First-principles data

Calculations on a C atom (in C6H14NSi; bonded to 3 H and C; one of 4 alike) of reacted SiH3(NiPr2) (split into C6H14NSi (on Pt) and 3 × H (on Pt)) on uncovered (111) face of platinum (areal coverage of 0.94 per square nanometer) with r²SCAN ΔSCF on r²SCAN+rVV10 geometries (remark: not checked against measurements; other products may be lower) yield a core-level C 1s binding-energy shift (relative to C bonded to 3 H and C in gaseous SiH3(NiPr2), after adding the adsorbate-free surface's work function) of -0.22 eV, an initial-state part of the C 1s shift (relative to C bonded to 3 H and C in gaseous SiH3(NiPr2), after adding the adsorbate-free surface's work function) of 1.25 eV and a final-state (screening) part of the C 1s shift (relative to C bonded to 3 H and C in gaseous SiH3(NiPr2), after adding the adsorbate-free surface's work function) of -1.47 eV.
With RPBE ΔSCF on r²SCAN+rVV10 geometries, we obtain for a C atom (in C12H33HfN4, which has no bond to the surface; bonded to 2 H, N and C; C-N 1.50 Å, C-C 1.51 Å; one of 3 alike) of reacted Hf(NEtMe)4 (turned into C12H33HfN4 (with H from the slab, with no bond to the surface)) on Ru(0001), with a full layer of H in fcc hollows (coverage 0.63 per nm²) (remark: not checked against measurements; other products may be lower; the hole is probably overscreened in this small cell) a core-level C 1s binding-energy shift (relative to C bonded to 2 H, N and C in gaseous Hf(NEtMe)4, after adding the adsorbate-free surface's work function) of 0.78 eV.
With PBEsol ΔSCF on r²SCAN+rVV10 geometries, we obtain for a C atom (bonded to 3 H and C; one of 2 alike) of intact adsorbed AlMe2(OiPr) on Si(100)-(2×1), with one F on each dimer atom (coverage 0.85 per nm²) (remark: not checked against measurements; at best metastable, as a reacted form is lower) a core-level C 1s binding-energy shift (relative to C bonded to 3 H and C in gaseous AlMe2(OiPr)) of 0.44 eV.
With r²SCAN ΔSCF on r²SCAN+rVV10 geometries, we obtain for a C atom (in C2H5S; bonded to 3 H and C) of reacted EtSH (split into C2H5S (on Si) and H (on C)) on bare (11-20) face of 4H-SiC (areal coverage of 0.93 per square nanometer) (remark: not checked against measurements; other products may be lower) a core-level C 1s binding-energy shift (relative to C bonded to 3 H and C in gaseous EtSH) of -1.06 eV, an initial-state part of the C 1s shift (relative to C bonded to 3 H and C in gaseous EtSH) of 0.37 eV and a final-state (screening) part of the C 1s shift (relative to C bonded to 3 H and C in gaseous EtSH) of -1.43 eV.
With PBEsol ΔSCF on r²SCAN+rVV10 geometries, we obtain for a C atom (bonded to 2 H and 2 C; C-C 1.52 to 1.53 Å) of intact adsorbed BuPO3H2 on amorphous SiO₂ surface at a coverage of 4.1 F atoms per nm² (areal coverage of 0.69 per square nanometer) (remark: not checked against measurements; one small patch, and a learned potential made the glass; the surface is metastable, as it has a lower form) a core-level C 1s binding-energy shift (relative to C bonded to 2 H and 2 C in gaseous BuPO3H2, 1.52 and 1.53 Å from its heavy neighbours) of 0.42 eV.
Calculations on a C atom (in C8H25N4Zr; bonded to 3 H and N; one of 8 alike) of reacted Zr(NMe2)4 (turned into C8H25N4Zr (with H from the slab, on O)) on amorphous Al₂O₃ with a surface OH density of 7.2 nm⁻² (areal coverage of 0.45 per square nanometer) with PBEsol ΔSCF on r²SCAN+rVV10 geometries (remark: not checked against measurements; one small patch, and a learned potential made the glass; the surface is metastable, as it has a lower form; other products may be lower) yield a core-level C 1s binding-energy shift (relative to C bonded to 3 H and N in gaseous Zr(NMe2)4, a mean over 8 such atoms) of -0.55 eV.
Calculations on a C atom (in C4F2; bonded to 2 C, and to 3 Ta of the surface) of reacted hexafluorobutadiene (split into 4 × F (on Ta) and C4F2 (on Ta)) on uncovered (110) face of tantalum (areal coverage of 0.81 per square nanometer) with RPBE ΔSCF on r²SCAN+rVV10 geometries (remark: not checked against measurements; other products may be lower) yield a core-level C 1s binding-energy shift (relative to C bonded to 2 C and F in gaseous C4F6, after adding the adsorbate-free surface's work function) of -5.38 eV.
Calculations on a C atom (bonded to 2 H, O and C; C-O 1.47 Å, C-C 1.50 Å; one of 3 alike) of intact adsorbed Si(OEt)4 on fluorinated monoclinic HfO₂(-111) with a surface F density of 18.3 × 10¹⁴ cm⁻² (areal coverage of 0.76 per square nanometer) with r²SCAN ΔSCF on r²SCAN+rVV10 geometries (remark: not checked against measurements; the surface is metastable, as it has a lower form; a bond of the surface opens) yield a core-level C 1s binding-energy shift (relative to C bonded to 2 H, O and C in gaseous Si(OEt)4) of 1.49 eV, an initial-state part of the C 1s shift (relative to C bonded to 2 H, O and C in gaseous Si(OEt)4) of 2.38 eV and a final-state (screening) part of the C 1s shift (relative to C bonded to 2 H, O and C in gaseous Si(OEt)4) of -0.89 eV.
Calculations on a C atom (bonded to 3 H and Ga; one of 3 alike) of intact adsorbed GaMe3 on OH/H-terminated AlN(10-10) (one OH on each top-layer Al, one H on each top-layer N) (areal coverage of 1.08 per square nanometer) with HSE06 ΔSCF on r²SCAN+rVV10 geometries (remark: not checked against measurements; the surface is metastable, as it has a lower form) yield a core-level C 1s binding-energy shift (relative to C bonded to 3 H and Ga in gaseous GaMe3) of -1.66 eV.
Calculations on a C atom (in C11H19O2Ti; bonded to 3 C and Ti; one of 5 alike) of the adsorbed product of the step O-Ti(C5Me5)(OMe)2* + H2O → O-Ti(C5Me5)(OH)(OMe)* + MeOH (earlier: Ti(C5Me5)(OMe)3 binds at O-H and loses OMe as MeOH) on hydroxylated anatase TiO₂(001) surface (4.7 terminal OH/nm²) (areal coverage of 0.78 per square nanometer) with PBEsol ΔSCF on r²SCAN+rVV10 geometries (remark: not checked against measurements; the real surface's full reconstruction is left out; the product may have lower forms) yield a core-level C 1s binding-energy shift (relative to C bonded to 3 C and Ti in gaseous Ti(C5Me5)(OMe)3) of 0.71 eV.
Calculations on a C atom (in C2H6In; bonded to 3 H and In; one of 2 alike) of the adsorbed product of the step InMe3 → InMe2* + Me* on bare W(110) (coverage 0.88 per nm²) with RPBE ΔSCF on r²SCAN+rVV10 geometries (remark: not checked against measurements; the product may have lower forms) yield a core-level C 1s binding-energy shift (relative to C bonded to 3 H and In in gaseous InMe3, after adding the adsorbate-free surface's work function) of -1.61 eV.
Calculations on a C atom (in CH3; bonded to 3 H, and to 3 Ta of the surface) of reacted SiMe3Cl (split into C2H6Si (on Ta), CH3 (on Ta) and Cl (on Ta)) on bare θ-TaN(0001), ending in Ta (areal coverage of 1.12 per square nanometer) with r²SCAN ΔSCF on r²SCAN+rVV10 geometries (remark: not checked against measurements; the surface is metastable, as it has a lower form; other products may be lower) yield a core-level C 1s binding-energy shift (relative to C bonded to 3 H and Si in gaseous SiMe3Cl, after adding the adsorbate-free surface's work function) of -0.65 eV, an initial-state part of the C 1s shift (relative to C bonded to 3 H and Si in gaseous SiMe3Cl, after adding the adsorbate-free surface's work function) of 2.62 eV and a final-state (screening) part of the C 1s shift (relative to C bonded to 3 H and Si in gaseous SiMe3Cl, after adding the adsorbate-free surface's work function) of -3.27 eV.